Simulation summary

Within r2SCAN, InCu2Sr5 [I4/mcm] is found to have a field gradient Vzz (Cu) of -2.33 ×10²¹ V/m², a field gradient's asymmetry (Cu) of 0.87, a quadrupole coupling size (Cu) of 12.4 MHz and a highest NQR line (Cu) of 6.91 MHz.
Within r2SCAN, LaPt2ZnGa2 [P-3m1] is found to have a field gradient Vzz (La) of -7.16 ×10²¹ V/m², a field gradient's asymmetry (La) of 0.00, a quadrupole coupling size (La) of 35.7 MHz, a highest NQR line (La) of 7.64 MHz, a field gradient Vzz (Zn) of 1.49 ×10²¹ V/m² and a field gradient's asymmetry (Zn) of 0.00.
Within r2SCAN, IrBa3O6 [Fm-3m] is found to have a field gradient Vzz (O) of 5.14 ×10²¹ V/m², a field gradient's asymmetry (O) of 0.04, a quadrupole coupling size (O) of 3.18 MHz and a highest NQR line (O) of 0.953 MHz.
Within r2SCAN, LaMg2Pt4Al [R-3m] is found to have a field gradient Vzz (La) of -6.71 ×10²¹ V/m², a field gradient's asymmetry (La) of 0.00, a quadrupole coupling size (La) of 33.4 MHz, a highest NQR line (La) of 7.16 MHz, a field gradient Vzz (Mg) of 1.34 ×10²¹ V/m² and a field gradient's asymmetry (Mg) of 0.00.
Within r2SCAN, Sc6NiSe5 [C2/m] is found to have a field gradient Vzz (Ni) of -0.88 ×10²¹ V/m², a field gradient's asymmetry (Ni) of 0.59, a quadrupole coupling size (Ni) of 3.43 MHz and a highest NQR line (Ni) of 1.82 MHz.
C16H12ClFO2S [P-1] was studied in r2SCAN+rVV10, where its field gradient Vzz (S) equals -19.5 ×10²¹ V/m², its field gradient's asymmetry (S) equals 0.20, its quadrupole coupling size (S) equals 32.8 MHz, its highest NQR line (S) equals 16.5 MHz, its field gradient Vzz (Cl) equals 34.7 ×10²¹ V/m² and its field gradient's asymmetry (Cl) equals 0.08.
Within r2SCAN, Y2Sc2CBi2 [I4/mmm] is found to have a field gradient Vzz (Y) of -8.64 ×10²¹ V/m², a field gradient's asymmetry (Y) of 0.00, a field gradient Vzz (Sc) of -11.4 ×10²¹ V/m², a field gradient's asymmetry (Sc) of 0.15, a quadrupole coupling size (Sc) of 60.8 MHz and a highest NQR line (Sc) of 13.0 MHz.
Sr3NF3 [Pm-3m] was studied in r2SCAN, where its field gradient Vzz (Sr) equals -17.0 ×10²¹ V/m², its field gradient's asymmetry (Sr) equals 0.00, its quadrupole coupling size (Sr) equals 125 MHz, its highest NQR line (Sr) equals 20.9 MHz, its field gradient Vzz (N) equals 0.00 ×10²¹ V/m² and its field gradient Vzz (F) equals -1.50 ×10²¹ V/m².
Bi2O2S [Pnnm] was studied in r2SCAN, where its field gradient Vzz (Bi) equals -22.1 ×10²¹ V/m², its field gradient's asymmetry (Bi) equals 0.19, its quadrupole coupling size (Bi) equals 226 MHz, its highest NQR line (Bi) equals 37.5 MHz, its field gradient Vzz (O) equals 2.76 ×10²¹ V/m² and its field gradient's asymmetry (O) equals 0.79.
V2UO6 [P-31m] was studied in r2SCAN+U, where its field gradient Vzz (V) equals 7.06 ×10²¹ V/m², its field gradient's asymmetry (V) equals 0.00, its quadrupole coupling size (V) equals 8.88 MHz, its highest NQR line (V) equals 1.90 MHz, its field gradient Vzz (O) equals -3.18 ×10²¹ V/m² and its field gradient's asymmetry (O) equals 0.81.
Within r2SCAN, InZn4 [Cmcm] is found to have a field gradient Vzz (In) of 3.73 ×10²¹ V/m², a field gradient's asymmetry (In) of 0.65, a quadrupole coupling size (In) of 69.6 MHz and a highest NQR line (In) of 11.2 MHz.
MnGa3 [Pnma] was studied in r2SCAN, where its field gradient Vzz (Mn) equals 3.00 ×10²¹ V/m², its field gradient's asymmetry (Mn) equals 0.12, its quadrupole coupling size (Mn) equals 23.9 MHz and its highest NQR line (Mn) equals 7.16 MHz.
RbKPbF6 [P-31c] was studied in r2SCAN, where its field gradient Vzz (Rb) equals 2.68 ×10²¹ V/m², its field gradient's asymmetry (Rb) equals 0.00, its quadrupole coupling size (Rb) equals 8.64 MHz, its highest NQR line (Rb) equals 4.32 MHz, its field gradient Vzz (K) equals 1.78 ×10²¹ V/m² and its field gradient's asymmetry (K) equals 0.00.
NiCoB [Fdd2] was studied in r2SCAN, where its field gradient Vzz (Co) equals 2.83 ×10²¹ V/m², its field gradient's asymmetry (Co) equals 0.75, its quadrupole coupling size (Co) equals 28.8 MHz, its highest NQR line (Co) equals 5.79 MHz, its field gradient Vzz (Ni) equals -1.06 ×10²¹ V/m² and its field gradient's asymmetry (Ni) equals 0.93.
Within r2SCAN, InCu10Sr [Pmmm] is found to have a field gradient Vzz (Sr) of 5.33 ×10²¹ V/m², a field gradient's asymmetry (Sr) of 0.17, a quadrupole coupling size (Sr) of 39.3 MHz, a highest NQR line (Sr) of 6.53 MHz, a field gradient Vzz (In) of 13.9 ×10²¹ V/m² and a field gradient's asymmetry (In) of 0.17.
Within r2SCAN+rVV10, PbSe6Br2 [C2/m] is found to have a field gradient Vzz (Pb) of 2.83 ×10²¹ V/m², a field gradient's asymmetry (Pb) of 0.67, a field gradient Vzz (Br) of -9.54 ×10²¹ V/m², a field gradient's asymmetry (Br) of 0.13, a quadrupole coupling size (Br) of 71.2 MHz and a highest NQR line (Br) of 35.7 MHz.
Pd9Cr2Mg [P4/mmm] was studied in r2SCAN, where its field gradient Vzz (Mg) equals 0.07 ×10²¹ V/m², its field gradient's asymmetry (Mg) equals 0.00, its quadrupole coupling size (Mg) equals 0.320 MHz, its highest NQR line (Mg) equals 0.096 MHz, its field gradient Vzz (Cr) equals 0.21 ×10²¹ V/m² and its field gradient's asymmetry (Cr) equals 0.00.
Zn2Au2YLa2Si4 [Immm] was studied in r2SCAN, where its field gradient Vzz (La) equals -2.38 ×10²¹ V/m², its field gradient's asymmetry (La) equals 0.60, its quadrupole coupling size (La) equals 11.9 MHz, its highest NQR line (La) equals 2.45 MHz, its field gradient Vzz (Y) equals -4.29 ×10²¹ V/m² and its field gradient's asymmetry (Y) equals 0.03.
Within r2SCAN+rVV10, C16H18N2S2 [P2_1/c] is found to have a field gradient Vzz (N) of -8.42 ×10²¹ V/m², a field gradient's asymmetry (N) of 0.23, a quadrupole coupling size (N) of 4.16 MHz, a highest NQR line (N) of 3.36 MHz, a field gradient Vzz (S) of 15.8 ×10²¹ V/m² and a field gradient's asymmetry (S) of 0.48.
SrCu2Ge2 [P4/nmm] was studied in r2SCAN, where its field gradient Vzz (Sr) equals 2.01 ×10²¹ V/m², its field gradient's asymmetry (Sr) equals 0.00, its quadrupole coupling size (Sr) equals 14.9 MHz and its highest NQR line (Sr) equals 2.48 MHz.
Within r2SCAN, Sc3ZrCu4 [P4/mmm] is found to have a field gradient Vzz (Zr) of 1.67 ×10²¹ V/m², a field gradient's asymmetry (Zr) of 0.00, a quadrupole coupling size (Zr) of 7.11 MHz and a highest NQR line (Zr) of 2.13 MHz.
Ti2CoNiIr2Al2 [P-4m2] was studied in r2SCAN, where its field gradient Vzz (Ti) equals -0.28 ×10²¹ V/m², its field gradient's asymmetry (Ti) equals 0.84, its quadrupole coupling size (Ti) equals 1.70 MHz, its highest NQR line (Ti) equals 0.337 MHz, its field gradient Vzz (Co) equals 0.03 ×10²¹ V/m² and its field gradient Vzz (Al) equals -0.10 ×10²¹ V/m².
Within r2SCAN, Ga5Ir2Sr [Immm] is found to have a field gradient Vzz (Sr) of 6.63 ×10²¹ V/m², a field gradient's asymmetry (Sr) of 0.12, a quadrupole coupling size (Sr) of 48.9 MHz and a highest NQR line (Sr) of 8.14 MHz.
Sr3Ir7Ga2 [R-3m] was studied in r2SCAN, where its field gradient Vzz (Ga) equals -11.4 ×10²¹ V/m², its field gradient's asymmetry (Ga) equals 0.00, its quadrupole coupling size (Ga) equals 47.2 MHz and its highest NQR line (Ga) equals 23.6 MHz.
Within r2SCAN, Sr5Mg2In [Pbam] is found to have a field gradient Vzz (Mg) of 0.30 ×10²¹ V/m², a field gradient's asymmetry (Mg) of 0.08, a quadrupole coupling size (Mg) of 1.46 MHz, a highest NQR line (Mg) of 0.438 MHz, a field gradient Vzz (In) of 7.07 ×10²¹ V/m² and a field gradient's asymmetry (In) of 0.28.
Ta2Sb5S12 [C2/m] was studied in r2SCAN+rVV10, where its field gradient Vzz (Ta) equals -12.4 ×10²¹ V/m², its field gradient's asymmetry (Ta) equals 0.84, its quadrupole coupling size (Ta) equals 950 MHz and its highest NQR line (Ta) equals 188 MHz.
ordered Cs0.5Na0.5InI4 [P-3] was studied in r2SCAN+rVV10, where its field gradient Vzz (Cs) equals 0.23 ×10²¹ V/m², its field gradient's asymmetry (Cs) equals 0.00, its quadrupole coupling size (Cs) equals 0.019 MHz, its highest NQR line (Cs) equals 0.004 MHz, its field gradient Vzz (Na) equals -0.079 ×10²¹ V/m² and its field gradient's asymmetry (Na) equals 0.00.
Within r2SCAN+U, Pu3F8 [Pm-3m] is found to have a field gradient Vzz (F) of -3.30 ×10²¹ V/m² and a field gradient's asymmetry (F) of 0.11.
Within r2SCAN, Sc4Rh2PdAg [R-3m] is found to have a field gradient Vzz (Ag) of -0.67 ×10²¹ V/m² and a field gradient's asymmetry (Ag) of 0.00.
C9H13NO3 [P21] was studied in r2SCAN+rVV10, where its field gradient Vzz (N) equals -3.31 ×10²¹ V/m², its field gradient's asymmetry (N) equals 0.98, its quadrupole coupling size (N) equals 1.64 MHz and its highest NQR line (N) equals 1.63 MHz.
Within r2SCAN, Al3RhCa2 [R-3m] is found to have a field gradient Vzz (Al) of -1.55 ×10²¹ V/m², a field gradient's asymmetry (Al) of 0.18, a quadrupole coupling size (Al) of 5.49 MHz and a highest NQR line (Al) of 1.64 MHz.
AuF2 [I4/mcm] was studied in r2SCAN, where its field gradient Vzz (F) equals 20.4 ×10²¹ V/m² and its field gradient's asymmetry (F) equals 0.30.